crystal  space group  system  functional  remark  result
gaseous BMe2Et  -  name: ethyldimethylborane  binary-encounter-Bethe (BEB) theory on Hartree-Fock orbitals with an ωB97M-V threshold  this method missed its lab check  maximum total EI cross section 13.4 Å²
Ni2Si  Pnma, #62  Cd diffusing by the vacancy mechanism, replacing nickel, paired with a nickel vacancy, b the shortest and c the longest axis  r2SCAN meta-GGA  not checked against measurements  Eb(solute–vacancy), with Eb > 0 for attraction 0.37 eV
zinc-blende InP  F-43m  P on In's site next to P on In's site, charge -1, spin 1/2, about C1 symmetry, nucleus: In with 4 P at 2.55 to 2.57 Å, 3.74 Å from the atom with the most spin  HSE06 hybrid DFT  this charge is never the stable one; the isotropic part lacks core polarization  ¹¹⁵In HFC tensor principal value closest to zero 206 MHz; intermediate-magnitude principal value of the ¹¹⁵In hyperfine tensor 209 MHz; largest-magnitude principal component of the indium-115 hyperfine interaction 227 MHz
C  Fd-3m, #227  Be_C–H_i complex, spin magnetic moments of 1 and 0 μB in charge states 0 and -1, respectively  DD-r2SCAN  from an extrapolated curve; such barriers missed their lab check, and real ones can be far lower  hole capture barrier Eb (classical, CCD, initial charge state q = -1) 0.59 eV
interstitial chlorine in amorphous indium gallium oxide (In:Ga = 1:1)  -  per-site values, averaged  HSE06 + transition-state theory with r2SCAN prefactors  a learned potential made the glass; not checked against measurements; a lower hop is often missed; one hop doesn't show how mobile it is  log10 of the Cl hopping rate in s⁻¹ over the lowest barrier, charge state -1, at 100 °C -5.5; log10 of the Cl hopping rate in s⁻¹ over the lowest barrier, charge state -1, at 250 °C -0.1; log10 of the Cl hopping rate in s⁻¹ over the lowest barrier, charge state -1, at 400 °C 2.8
beta-Si3N4  P63/m, #176  Ta_Si  r2SCAN with HSE06 band edges  this method missed its lab check  upper limit of the stable charge-state range 1 e
Mo(CO)6(ads) on freestanding ML-WS2  -  molecular adsorbate, areal density 0.72 nm⁻²  RPBE-D3//r2SCAN+rVV10  not checked against measurements  ΔE_ads (negative means binding) -0.43 eV
Nb4N3  I4/mmm, #139  In_Nb, lowest-energy inequivalent site  PBEsol on r2SCAN geometries  not checked against measurements  defect formation energy of dissolved In, chemical potentials fixed by bulk In and bulk Nb 3.73 eV
bare (110)-oriented molybdenum surface  -  surface Mo atom (bonded to 10 Mo, and to W of the adsorbate; level with the adsorbate-free surface's top heavy atom) beside reacted W(NtBu)2(NMe2)2 (split into C10H24N3W (on Mo) and C2H6N (on Mo)), coverage 0.65 × 10¹⁴ cm⁻²  RPBE ΔSCF on r2SCAN+rVV10 geometries  its lab check passed, but had no case like this; other products may be lower  Mo 3d5/2 core-level binding energy (CLBE, Fermi-level reference, aligned to one measured peak) 227.59 eV; molybdenum 3d5/2 core-electron binding energy shift (ΔCEBE) from the same level in the substrate -0.31 eV
the reaction SiCl2OH* → SiCl2* + OH* on Si-terminated Mo5Si3(110)  -  -  RPBE//rev-vdW-DF2  -  activation barrier relative to the adsorbed reactant 0.44 eV
initially bare amorphous HfO2, then modified (O replaced by 2 Cl: 5.0 per nm²)  -  recoil ejection of HfCl3 from the surface, kick along the outward normal to the group HfCl3 as a whole, which has 1 Hf-O and 2 Hf-Cl bonds to the surface and whose Hf lies 1.94 Å below the highest atom, 1.19 nm² cell at 0 K  r2SCAN molecular dynamics  not checked against measurements; may be off, as the trajectory didn't conserve energy well; a learned potential made the glass  estimated asymptotic outward kinetic energy of HfCl4 for an initial recoil energy of 2.429 eV 0.06 eV
single Zn adatom at a square-microfacet (A-type) step on the Ir(111) surface  -  -  transition-state theory on PBEsol with r2SCAN+rVV10's prefactor  the same calculation in r2SCAN+rVV10 missed its lab check on barriers; only a scale, as the barrier is under 3 kT  per-path rate constant for adatom hopping on the terrace at 250 °C 1.2e+11 s⁻¹; per-path rate constant for adatom hopping on the terrace at 400 °C 2.2e+11 s⁻¹
AlN  P63mc, #186  (0001) cleavage, wurtzite phase, 1.90 Å gap between atomic planes at the cut, one surface ending in Al, the other in N  r2SCAN meta-GGA  may depend on the slab's thickness  ideal work of separation (rigid, fully separated) 7.958 J/m2
the reaction CH3CH2OH* → CH2CH2OH* + H* on Ru(0001) precovered with 2.9 PF3 per nm²  -  1.02 nm² cell  RPBE//rev-vdW-DF2  -  activation barrier relative to the adsorbed reactant 0.97 eV; reverse barrier referenced to the products adsorbed separately 0.70 eV; TS energy shift, covered minus clean surface, gas-referenced 0.10 eV
Ti2AlC  P63/mmc, #194  Sn diffusing by the vacancy mechanism, Al-site substitutional–vacancy pair, vacancy also on the Al site  r2SCAN meta-GGA  this method missed its lab check; diffusion in real samples may be far faster  Q with thermal equilibrium vacancies (relative to bulk Al) 3.77 eV
amorphous Ga-Zn oxide (Ga:Zn = 1:2)  -  Zn atom (bonded to 4 O; 3.78 Å from the defect) at interstitial H (charge -1; as a hydroxyl; nearest metals Ga at 2.4 Å, Ga at 2.5 Å, Zn at 2.8 Å, Ga at 2.8 Å and Zn at 3.3 Å)  LAK on r2SCAN geometries  such values missed their lab check; a learned potential made the glass; it may ionize in a larger cell; metals trap two of the electrons, and in HSE06 such forms are almost never as stable as charge +1; includes a lasting rearrangement of the glass  ⁶⁷Zn C_Q 18.3 MHz